Q: What does r2SCAN+U give for Li3Co5O10 (C2/m)?
A: The average volume per atom is 8.9 A^3/atom.

Q: What does r²SCAN give for LiMnF4 (I41md)?
A: The maximum local magnetic moment is 3.25 μ_B, the volume magnetization μ_0M is 0.70 T and the magnetic energy difference ΔE = E_other − E_FM (lowest-energy other order) is 4.1 meV per magnetic atom.